DFT results

According to PBEsol, Al6CuIr2Ni in Amm2, no. 38 (at 10 GPa) has a volume of 12.8 Å³ per atom.